First-principles data

Compound & Symmetry & Case & Method & Result \\
\hline
IrPt & R-3m, no. 166 & biaxially strained by +1.5% in the (10-10) plane & LDA & density of states within about 0.2 eV of the Fermi level 1.337 states/eV per atom; mean Fermi velocity 4.781 10⁵ m/s; energy relative to the unstrained cell 11.16 meV/atom; mean in-plane stress, positive in tension 7.847 GPa \\
TaRuNiCo & Pmmm, no. 47 & - & LDA (VWN) & density of states within about 0.2 eV of the Fermi level 0.997 states/eV per atom; mean Fermi velocity 2.760 10⁵ m/s; spin polarisation near the Fermi level 1.64 %; largest spin moment on one atom 0.486 μB \\
ordered Hf$_{0.5}$Zr$_{0.5}$Se$_{1.5}$Te$_{0.5}$ & P3m1, no. 156 & biaxially strained by +0.5% in the (0001) plane & r²SCAN+D3(BJ) & density of states within about 0.2 eV of the Fermi level 0.121 states/eV per atom; energy relative to the unstrained cell 0.499 meV/atom; mean in-plane stress, positive in tension 0.615 GPa \\
MoSb & P-6m2, no. 187 & - & PBE+SOC & density of states within about 0.2 eV of the Fermi level 0.511 states/eV per atom; mean Fermi velocity 4.931 10⁵ m/s \\